Relaxed structures from a DFT study of a neutral N atom on Si's site in clean Si(001)-2×1, with its top layer of As

They can include metastable forms and reference structures, such as a clean host or a free molecule. Learned potentials proposed many of the starting structures, and made any amorphous part.

A slab (As16H32NSi207, net moment 1 μB), relaxed in r2SCAN+rVV10 with the first 64 atoms held:
256
Lattice="15.3748 0 0 0 15.3748 0 0 0 32.5" pbc="T T F"
H 1.133 1.922 6
H 2.711 1.922 6
H 4.977 1.922 6
H 6.554 1.922 6
H 8.82 1.922 6
H 10.398 1.922 6
H 12.664 1.922 6
H 14.242 1.922 6
H 1.133 5.766 6
H 2.711 5.766 6
H 4.977 5.766 6
H 6.554 5.766 6
H 8.82 5.766 6
H 10.398 5.766 6
H 12.664 5.766 6
H 14.242 5.766 6
H 1.133 9.609 6
H 2.711 9.609 6
H 4.977 9.609 6
H 6.554 9.609 6
H 8.82 9.609 6
H 10.398 9.609 6
H 12.664 9.609 6
H 14.242 9.609 6
H 1.133 13.453 6
H 2.711 13.453 6
H 4.977 13.453 6
H 6.554 13.453 6
H 8.82 13.453 6
H 10.398 13.453 6
H 12.664 13.453 6
H 14.242 13.453 6
Si 0 1.922 6.968
Si 3.844 1.922 6.968
Si 7.687 1.922 6.968
Si 11.531 1.922 6.968
Si 0 5.766 6.968
Si 3.844 5.766 6.968
Si 7.687 5.766 6.968
Si 11.531 5.766 6.968
Si 0 9.609 6.968
Si 3.844 9.609 6.968
Si 7.687 9.609 6.968
Si 11.531 9.609 6.968
Si 0 13.453 6.968
Si 3.844 13.453 6.968
Si 7.687 13.453 6.968
Si 11.531 13.453 6.968
Si 0 0 8.327
Si 3.844 0 8.327
Si 7.687 0 8.327
Si 11.531 0 8.327
Si 0 3.844 8.327
Si 3.844 3.844 8.327
Si 7.687 3.844 8.327
Si 11.531 3.844 8.327
Si 0 7.687 8.327
Si 3.844 7.687 8.327
Si 7.687 7.687 8.327
Si 11.531 7.687 8.327
Si 0 11.531 8.327
Si 3.844 11.531 8.327
Si 7.687 11.531 8.327
Si 11.531 11.531 8.327
Si 1.92 -0.001 9.682
Si 5.765 0 9.689
Si 9.61 -0.001 9.681
Si 13.454 -0.001 9.69
Si 1.921 3.845 9.68
Si 5.765 3.844 9.689
Si 9.61 3.844 9.68
Si 13.453 3.844 9.688
Si 1.921 7.688 9.679
Si 5.765 7.688 9.688
Si 9.61 7.688 9.679
Si 13.453 7.687 9.688
Si 1.921 11.531 9.68
Si 5.765 11.531 9.688
Si 9.61 11.531 9.68
Si 13.453 11.53 9.687
Si 1.92 1.923 11.035
Si 9.611 1.922 11.034
Si 1.92 5.767 11.035
Si 9.611 5.767 11.034
Si 1.92 9.609 11.034
Si 9.611 9.609 11.034
Si 13.454 9.609 11.049
Si 1.916 13.45 11.037
Si 9.612 13.451 11.036
Si 5.765 1.922 11.05
Si 13.455 1.923 11.05
Si 5.765 5.767 11.05
Si 13.454 5.767 11.05
Si 5.765 9.61 11.05
Si 13.456 13.45 11.05
Si 5.764 13.452 11.051
Si 0.009 1.925 12.405
Si 3.832 1.924 12.399
Si 7.698 1.922 12.4
Si 11.525 1.924 12.401
Si 0.008 5.769 12.405
Si 3.832 5.768 12.4
Si 7.698 5.767 12.4
Si 11.524 5.768 12.401
Si 0.008 9.608 12.402
Si 3.832 9.61 12.399
Si 7.698 9.609 12.399
Si 11.524 9.609 12.4
Si 0.006 13.444 12.412
Si 7.698 13.45 12.4
Si 3.829 13.451 12.399
Si 11.528 13.45 12.401
Si 0.011 -0.001 13.761
Si 3.824 0 13.754
Si 11.525 -0.001 13.756
Si 0.012 3.849 13.766
Si 3.826 3.847 13.758
Si 7.704 3.845 13.757
Si 11.52 3.847 13.76
Si 0.013 7.691 13.766
Si 3.827 7.69 13.759
Si 7.703 7.689 13.759
Si 11.52 7.689 13.761
Si 0.01 11.517 13.775
Si 3.822 11.53 13.759
Si 7.704 11.528 13.761
Si 11.524 11.528 13.761
Si 7.705 15.373 13.755
Si 13.454 0.005 15.095
Si 5.764 3.847 15.081
Si 9.613 3.848 15.145
Si 13.451 3.853 15.098
Si 5.765 7.691 15.084
Si 9.612 7.691 15.148
Si 13.452 7.692 15.097
Si 5.76 11.53 15.08
Si 9.617 11.53 15.145
Si 13.448 11.514 15.111
Si 1.918 15.372 15.147
Si 5.763 15.371 15.075
Si 9.618 15.37 15.138
Si 1.922 3.85 15.152
Si 1.922 7.691 15.153
Si 1.921 11.518 15.161
Si 5.761 1.919 16.415
Si 13.453 1.932 16.444
Si 5.766 5.77 16.427
Si 13.451 5.777 16.448
Si 5.76 9.613 16.43
Si 5.762 13.45 16.423
Si 13.458 13.451 16.435
Si 1.913 1.922 16.514
Si 9.62 1.918 16.503
Si 1.923 5.774 16.527
Si 9.611 5.77 16.518
Si 1.931 9.597 16.546
Si 9.618 9.612 16.52
Si 13.44 9.592 16.476
Si 1.918 13.448 16.518
Si 9.617 13.452 16.514
Si 3.883 1.91 17.814
Si 7.648 1.909 17.795
Si 11.573 1.934 17.841
Si 15.33 1.935 17.847
Si 3.895 5.771 17.836
Si 7.642 5.773 17.826
Si 11.57 5.781 17.848
Si 15.331 5.775 17.847
Si 7.645 9.632 17.814
Si 3.886 13.435 17.825
Si 7.643 13.451 17.816
Si 11.584 13.452 17.833
Si 15.33 13.459 17.841
Si 3.908 9.586 17.865
Si 11.553 9.586 17.887
Si 15.333 9.602 17.861
Si 7.628 3.824 19.144
Si 11.604 0.005 19.186
Si 15.304 0.011 19.201
Si 3.891 3.835 19.162
Si 11.592 3.865 19.201
Si 15.312 3.861 19.212
Si 3.949 7.661 19.243
Si 7.621 7.718 19.162
Si 15.319 7.68 19.229
Si 3.922 11.523 19.203
Si 7.628 11.542 19.187
Si 11.602 11.538 19.205
Si 15.32 11.538 19.201
Si 3.892 15.36 19.167
Si 7.618 15.372 19.163
Si 11.545 7.658 19.276
Si 9.607 0.003 20.381
Si 1.933 3.851 20.427
Si 9.592 3.882 20.402
Si 1.948 7.672 20.446
Si 1.934 11.526 20.426
Si 9.61 11.556 20.419
Si 1.919 15.372 20.417
Si 9.519 7.674 20.5
Si 5.763 3.8 20.604
Si 5.75 15.342 20.633
Si 13.447 0.027 20.694
Si 13.444 3.868 20.691
Si 5.848 7.662 20.725
Si 13.446 7.693 20.71
Si 5.784 11.517 20.688
Si 13.466 11.55 20.688
Si 1.915 1.921 21.718
Si 9.589 1.934 21.658
Si 1.956 9.605 21.733
Si 9.607 9.65 21.738
Si 1.927 13.452 21.723
Si 9.609 13.486 21.717
Si 9.293 5.728 21.807
Si 2.032 5.755 21.757
Si 5.73 1.886 22.012
Si 6.097 5.653 22.03
Si 13.434 1.958 22.11
Si 13.413 5.776 22.121
Si 5.823 9.609 22.126
Si 13.484 9.632 22.101
Si 5.768 13.454 22.079
Si 13.46 13.478 22.097
N 7.768 5.397 22.677
Si 7.812 1.944 23.138
Si 3.672 1.912 23.229
Si 11.292 1.988 23.226
Si 3.875 5.739 23.24
Si 11.19 5.839 23.228
Si 11.38 9.689 23.235
Si 3.676 13.453 23.245
Si 7.863 13.539 23.24
Si 11.355 13.517 23.244
Si 0.178 1.934 23.258
Si 0.222 5.761 23.252
Si 0.214 9.605 23.262
Si 3.71 9.607 23.254
Si 7.915 9.737 23.322
Si 0.186 13.457 23.255
As 8.061 4.153 24.203
As 10.58 3.926 24.591
As 0.656 0.005 24.677
As 3.21 0.001 24.668
As 8.307 0.101 24.655
As 10.856 0.075 24.666
As 0.703 3.846 24.684
As 3.264 3.831 24.663
As 0.72 7.677 24.68
As 3.282 7.669 24.664
As 10.909 7.806 24.673
As 8.45 7.868 24.724
As 0.67 11.533 24.682
As 3.223 11.533 24.676
As 10.909 11.608 24.677
As 8.36 11.67 24.71

A slab (As16H32NSi207, net moment 1 μB), relaxed in r2SCAN+rVV10 with the first 64 atoms held:
256
Lattice="15.3748 0 0 0 15.3748 0 0 0 32.5" pbc="T T F"
H 1.133 1.922 6
H 2.711 1.922 6
H 4.977 1.922 6
H 6.554 1.922 6
H 8.82 1.922 6
H 10.398 1.922 6
H 12.664 1.922 6
H 14.242 1.922 6
H 1.133 5.766 6
H 2.711 5.766 6
H 4.977 5.766 6
H 6.554 5.766 6
H 8.82 5.766 6
H 10.398 5.766 6
H 12.664 5.766 6
H 14.242 5.766 6
H 1.133 9.609 6
H 2.711 9.609 6
H 4.977 9.609 6
H 6.554 9.609 6
H 8.82 9.609 6
H 10.398 9.609 6
H 12.664 9.609 6
H 14.242 9.609 6
H 1.133 13.453 6
H 2.711 13.453 6
H 4.977 13.453 6
H 6.554 13.453 6
H 8.82 13.453 6
H 10.398 13.453 6
H 12.664 13.453 6
H 14.242 13.453 6
Si 0 1.922 6.968
Si 3.844 1.922 6.968
Si 7.687 1.922 6.968
Si 11.531 1.922 6.968
Si 0 5.766 6.968
Si 3.844 5.766 6.968
Si 7.687 5.766 6.968
Si 11.531 5.766 6.968
Si 0 9.609 6.968
Si 3.844 9.609 6.968
Si 7.687 9.609 6.968
Si 11.531 9.609 6.968
Si 0 13.453 6.968
Si 3.844 13.453 6.968
Si 7.687 13.453 6.968
Si 11.531 13.453 6.968
Si 0 0 8.327
Si 3.844 0 8.327
Si 7.687 0 8.327
Si 11.531 0 8.327
Si 0 3.844 8.327
Si 3.844 3.844 8.327
Si 7.687 3.844 8.327
Si 11.531 3.844 8.327
Si 0 7.687 8.327
Si 3.844 7.687 8.327
Si 7.687 7.687 8.327
Si 11.531 7.687 8.327
Si 0 11.531 8.327
Si 3.844 11.531 8.327
Si 7.687 11.531 8.327
Si 11.531 11.531 8.327
Si 1.921 0 9.68
Si 5.765 0 9.688
Si 9.61 0 9.68
Si 13.453 0.001 9.687
Si 1.921 3.843 9.679
Si 5.765 3.843 9.688
Si 9.61 3.843 9.679
Si 13.453 3.844 9.688
Si 1.921 7.686 9.68
Si 5.766 7.687 9.689
Si 9.61 7.687 9.68
Si 13.453 7.687 9.689
Si 1.92 11.532 9.682
Si 5.765 11.531 9.689
Si 9.61 11.532 9.681
Si 13.454 11.532 9.69
Si 1.92 1.922 11.034
Si 9.611 1.922 11.034
Si 13.453 1.923 11.049
Si 1.92 5.764 11.035
Si 9.611 5.765 11.034
Si 1.92 9.608 11.035
Si 9.611 9.609 11.035
Si 1.916 13.455 11.037
Si 9.612 13.455 11.036
Si 5.765 1.921 11.05
Si 5.765 5.764 11.05
Si 13.454 5.764 11.05
Si 5.765 9.609 11.05
Si 13.455 9.608 11.05
Si 5.764 13.454 11.051
Si 13.456 13.456 11.05
Si 0.008 1.923 12.402
Si 3.832 1.921 12.399
Si 7.698 1.922 12.399
Si 11.524 1.922 12.4
Si 0.008 5.762 12.405
Si 3.832 5.763 12.4
Si 7.698 5.764 12.4
Si 11.524 5.763 12.401
Si 0.009 9.606 12.405
Si 3.832 9.607 12.4
Si 7.698 9.609 12.4
Si 11.525 9.607 12.401
Si 0.006 13.462 12.412
Si 3.829 13.455 12.399
Si 7.698 13.456 12.4
Si 11.528 13.456 12.401
Si 0.01 0.014 13.775
Si 3.822 0.001 13.759
Si 7.704 0.003 13.761
Si 11.524 0.003 13.761
Si 0.013 3.84 13.766
Si 3.827 3.841 13.759
Si 7.703 3.842 13.759
Si 11.52 3.842 13.761
Si 0.012 7.682 13.766
Si 3.826 7.684 13.758
Si 7.704 7.685 13.757
Si 11.521 7.684 13.76
Si 0.011 11.532 13.761
Si 3.824 11.531 13.754
Si 7.705 11.533 13.755
Si 11.525 11.532 13.756
Si 5.76 0.001 15.08
Si 9.617 0.001 15.145
Si 13.448 0.017 15.111
Si 5.765 3.84 15.084
Si 9.612 3.84 15.148
Si 13.452 3.839 15.097
Si 5.764 7.684 15.081
Si 9.613 7.683 15.145
Si 13.451 7.678 15.098
Si 1.918 11.534 15.147
Si 5.763 11.535 15.075
Si 9.618 11.536 15.138
Si 13.454 11.526 15.095
Si 1.921 0.013 15.161
Si 1.922 3.84 15.153
Si 1.922 7.681 15.152
Si 5.76 1.918 16.43
Si 5.766 5.761 16.427
Si 13.451 5.754 16.448
Si 5.761 9.612 16.415
Si 13.453 9.599 16.444
Si 5.762 13.455 16.422
Si 13.458 13.455 16.434
Si 1.931 1.934 16.546
Si 9.618 1.919 16.52
Si 13.44 1.939 16.476
Si 1.923 5.757 16.527
Si 9.611 5.761 16.519
Si 1.913 9.609 16.514
Si 9.62 9.613 16.503
Si 1.917 13.458 16.518
Si 9.617 13.454 16.514
Si 7.645 1.899 17.814
Si 11.571 5.749 17.848
Si 3.895 5.76 17.836
Si 7.642 5.758 17.826
Si 15.331 5.756 17.847
Si 3.883 9.62 17.814
Si 7.648 9.622 17.795
Si 11.573 9.597 17.841
Si 15.33 9.596 17.847
Si 15.33 13.447 17.841
Si 3.886 13.471 17.825
Si 7.642 13.455 17.816
Si 11.584 13.454 17.833
Si 3.908 1.944 17.865
Si 11.553 1.945 17.887
Si 15.333 1.93 17.861
Si 7.628 7.707 19.143
Si 3.922 0.008 19.203
Si 7.621 3.812 19.162
Si 3.95 3.87 19.243
Si 15.319 3.851 19.229
Si 3.891 7.697 19.162
Si 11.593 7.666 19.201
Si 15.312 7.67 19.212
Si 3.892 11.546 19.167
Si 7.618 11.534 19.163
Si 11.605 11.527 19.185
Si 15.304 11.521 19.201
Si 7.628 15.364 19.187
Si 11.602 15.368 19.205
Si 15.32 15.368 19.202
Si 11.545 3.873 19.276
Si 1.934 0.005 20.426
Si 1.948 3.86 20.446
Si 9.592 7.649 20.401
Si 1.933 7.68 20.427
Si 1.92 11.533 20.417
Si 9.607 11.528 20.381
Si 9.611 15.35 20.419
Si 9.519 3.857 20.5
Si 5.763 7.732 20.604
Si 5.75 11.564 20.633
Si 5.784 0.015 20.689
Si 13.446 3.838 20.711
Si 5.848 3.868 20.726
Si 13.444 7.663 20.691
Si 13.448 11.504 20.694
Si 13.466 15.356 20.688
Si 1.956 1.926 21.733
Si 9.606 1.88 21.739
Si 1.915 9.61 21.718
Si 9.589 9.597 21.657
Si 9.609 13.42 21.716
Si 1.927 13.454 21.723
Si 2.032 5.776 21.756
Si 9.293 5.803 21.806
Si 6.097 5.879 22.029
Si 5.73 9.645 22.012
Si 5.824 1.922 22.127
Si 13.484 1.899 22.101
Si 13.413 5.756 22.122
Si 13.434 9.573 22.111
Si 13.46 13.428 22.097
Si 5.769 13.453 22.079
N 7.767 6.136 22.675
Si 7.812 9.587 23.137
Si 11.38 1.841 23.235
Si 11.189 5.691 23.229
Si 3.876 5.792 23.239
Si 11.292 9.543 23.226
Si 3.672 9.619 23.229
Si 7.863 13.367 23.24
Si 11.355 13.388 23.243
Si 3.676 13.452 23.245
Si 7.916 1.794 23.324
Si 0.214 1.926 23.262
Si 3.71 1.924 23.254
Si 0.222 5.77 23.252
Si 0.178 9.597 23.258
Si 0.186 13.449 23.255
As 8.06 7.378 24.202
As 10.579 7.604 24.591
As 8.448 3.665 24.72
As 10.906 3.724 24.673
As 0.72 3.854 24.681
As 3.283 3.862 24.664
As 0.703 7.685 24.684
As 3.265 7.7 24.663
As 8.307 11.429 24.654
As 0.656 11.526 24.677
As 3.21 11.53 24.668
As 10.856 11.456 24.665
As 8.36 15.235 24.708
As 10.909 15.297 24.677
As 0.67 15.372 24.683
As 3.223 15.372 24.676

A slab (As16H32NSi207, net moment 1 μB), relaxed in r2SCAN+rVV10 with the first 64 atoms held:
256
Lattice="15.3748 0 0 0 15.3748 0 0 0 32.5" pbc="T T F"
H 1.133 1.922 6
H 2.711 1.922 6
H 4.977 1.922 6
H 6.554 1.922 6
H 8.82 1.922 6
H 10.398 1.922 6
H 12.664 1.922 6
H 14.242 1.922 6
H 1.133 5.766 6
H 2.711 5.766 6
H 4.977 5.766 6
H 6.554 5.766 6
H 8.82 5.766 6
H 10.398 5.766 6
H 12.664 5.766 6
H 14.242 5.766 6
H 1.133 9.609 6
H 2.711 9.609 6
H 4.977 9.609 6
H 6.554 9.609 6
H 8.82 9.609 6
H 10.398 9.609 6
H 12.664 9.609 6
H 14.242 9.609 6
H 1.133 13.453 6
H 2.711 13.453 6
H 4.977 13.453 6
H 6.554 13.453 6
H 8.82 13.453 6
H 10.398 13.453 6
H 12.664 13.453 6
H 14.242 13.453 6
Si 0 1.922 6.968
Si 3.844 1.922 6.968
Si 7.687 1.922 6.968
Si 11.531 1.922 6.968
Si 0 5.766 6.968
Si 3.844 5.766 6.968
Si 7.687 5.766 6.968
Si 11.531 5.766 6.968
Si 0 9.609 6.968
Si 3.844 9.609 6.968
Si 7.687 9.609 6.968
Si 11.531 9.609 6.968
Si 0 13.453 6.968
Si 3.844 13.453 6.968
Si 7.687 13.453 6.968
Si 11.531 13.453 6.968
Si 0 0 8.327
Si 3.844 0 8.327
Si 7.687 0 8.327
Si 11.531 0 8.327
Si 0 3.844 8.327
Si 3.844 3.844 8.327
Si 7.687 3.844 8.327
Si 11.531 3.844 8.327
Si 0 7.687 8.327
Si 3.844 7.687 8.327
Si 7.687 7.687 8.327
Si 11.531 7.687 8.327
Si 0 11.531 8.327
Si 3.844 11.531 8.327
Si 7.687 11.531 8.327
Si 11.531 11.531 8.327
Si 5.766 -0.001 9.689
Si 9.609 -0.001 9.679
Si 1.922 3.843 9.68
Si 5.766 3.843 9.688
Si 9.609 3.843 9.679
Si 13.452 3.842 9.689
Si 1.922 7.688 9.68
Si 5.766 7.688 9.688
Si 9.609 7.688 9.679
Si 13.452 7.689 9.689
Si 1.922 11.533 9.681
Si 5.766 11.532 9.689
Si 9.609 11.532 9.679
Si 13.451 11.535 9.69
Si 1.922 15.373 9.681
Si 13.451 15.371 9.69
Si 1.923 1.92 11.035
Si 5.769 1.921 11.05
Si 9.609 1.921 11.032
Si 13.452 1.918 11.049
Si 1.922 5.766 11.033
Si 5.767 5.766 11.049
Si 9.609 5.766 11.031
Si 13.451 5.766 11.049
Si 1.923 9.611 11.035
Si 5.768 9.61 11.05
Si 9.609 9.61 11.032
Si 13.452 9.613 11.049
Si 1.924 13.453 11.04
Si 9.606 13.453 11.033
Si 5.769 13.453 11.054
Si 13.445 13.453 11.061
Si 0.008 1.917 12.398
Si 3.838 1.92 12.399
Si 7.7 1.921 12.401
Si 11.519 1.919 12.399
Si 0.008 5.766 12.397
Si 3.836 5.766 12.398
Si 7.699 5.766 12.399
Si 11.518 5.766 12.4
Si 0.008 9.615 12.398
Si 3.838 9.611 12.399
Si 7.7 9.61 12.401
Si 11.519 9.613 12.399
Si 0.008 13.453 12.404
Si 3.84 13.453 12.407
Si 7.701 13.453 12.408
Si 11.506 13.453 12.413
Si 0.015 -0.001 13.764
Si 3.839 0.003 13.766
Si 7.708 0.002 13.766
Si 11.5 0.005 13.77
Si 0.01 3.84 13.751
Si 3.832 3.842 13.755
Si 7.706 3.843 13.757
Si 11.513 3.84 13.754
Si 0.009 7.691 13.751
Si 3.832 7.689 13.755
Si 7.706 7.688 13.757
Si 11.513 7.691 13.754
Si 0.015 11.533 13.764
Si 3.839 11.529 13.766
Si 7.708 11.529 13.766
Si 11.5 11.526 13.77
Si 5.778 0.005 15.097
Si 1.918 3.838 15.133
Si 5.77 3.844 15.083
Si 9.612 3.841 15.15
Si 13.448 3.841 15.08
Si 1.918 7.693 15.133
Si 5.77 7.687 15.083
Si 9.611 7.69 15.15
Si 13.448 7.69 15.08
Si 1.929 11.533 15.149
Si 5.778 11.527 15.097
Si 13.443 11.535 15.083
Si 1.929 15.373 15.149
Si 13.443 15.371 15.083
Si 9.599 0.015 15.18
Si 9.599 11.516 15.18
Si 5.778 1.932 16.443
Si 13.435 1.917 16.423
Si 5.77 5.766 16.426
Si 13.445 5.766 16.421
Si 5.778 9.599 16.442
Si 13.435 9.614 16.423
Si 5.787 13.453 16.438
Si 13.453 13.453 16.434
Si 1.923 1.923 16.514
Si 1.907 5.766 16.486
Si 9.623 5.766 16.509
Si 1.923 9.608 16.514
Si 1.944 13.453 16.525
Si 9.619 13.453 16.534
Si 9.586 1.948 16.562
Si 9.586 9.583 16.562
Si 3.897 1.921 17.826
Si 15.317 1.907 17.806
Si 3.868 5.766 17.79
Si 7.66 5.766 17.815
Si 11.58 5.766 17.838
Si 15.322 5.766 17.81
Si 3.897 9.61 17.826
Si 11.574 9.601 17.85
Si 15.317 9.624 17.806
Si 3.92 13.453 17.844
Si 7.658 13.453 17.849
Si 15.341 13.453 17.82
Si 11.574 1.93 17.85
Si 7.613 1.977 17.904
Si 7.613 9.554 17.904
Si 11.588 13.453 17.852
Si 15.277 3.828 19.146
Si 15.277 7.704 19.146
Si 3.944 0.01 19.194
Si 7.645 0.014 19.201
Si 11.614 0.007 19.209
Si 3.896 3.858 19.158
Si 11.586 3.854 19.211
Si 3.896 7.673 19.158
Si 11.586 7.677 19.211
Si 3.944 11.521 19.194
Si 7.645 11.517 19.2
Si 11.614 11.525 19.209
Si 15.327 11.536 19.178
Si 15.327 15.37 19.178
Si 7.573 3.939 19.277
Si 7.573 7.592 19.277
Si 1.891 3.819 20.337
Si 1.891 7.712 20.337
Si 9.628 0.013 20.437
Si 1.945 11.539 20.394
Si 9.628 11.518 20.437
Si 1.945 15.367 20.394
Si 9.602 3.868 20.454
Si 9.602 7.663 20.454
Si 13.487 0 20.682
Si 5.806 0.073 20.684
Si 13.464 3.846 20.679
Si 5.646 4.163 20.743
Si 5.646 7.368 20.743
Si 13.464 7.685 20.679
Si 5.805 11.458 20.685
Si 13.487 11.531 20.683
Si 1.868 5.766 21.577
N 5.285 5.765 21.58
Si 1.965 1.92 21.675
Si 9.647 1.94 21.745
Si 1.965 9.611 21.675
Si 9.648 9.592 21.745
Si 1.952 13.453 21.708
Si 9.632 13.453 21.725
Si 9.678 5.766 21.787
Si 13.516 1.925 22.088
Si 5.823 2.084 22.073
Si 13.522 5.766 22.094
Si 5.823 9.447 22.073
Si 13.516 9.606 22.089
Si 5.799 13.453 22.073
Si 13.488 13.453 22.094
Si 3.858 5.766 22.727
Si 0.259 1.938 23.236
Si 3.737 1.912 23.176
Si 11.421 1.92 23.249
Si 0.264 5.766 23.217
Si 0.259 9.593 23.237
Si 3.737 9.619 23.177
Si 11.422 9.612 23.249
Si 0.22 13.453 23.247
Si 3.707 13.453 23.228
Si 7.885 13.453 23.247
Si 11.383 13.453 23.247
Si 7.913 1.974 23.282
Si 11.451 5.766 23.279
Si 7.913 9.557 23.282
Si 8.083 5.766 23.47
As 3.447 3.956 24.402
As 3.447 7.576 24.403
As 3.26 0.016 24.644
As 0.885 3.874 24.607
As 0.884 7.657 24.607
As 3.261 11.516 24.644
As 0.711 0.011 24.664
As 8.353 0.007 24.669
As 10.91 0.001 24.67
As 11.043 3.821 24.707
As 11.043 7.711 24.706
As 0.711 11.52 24.664
As 8.353 11.524 24.669
As 10.91 11.531 24.67
As 8.494 3.808 24.807
As 8.493 7.723 24.808
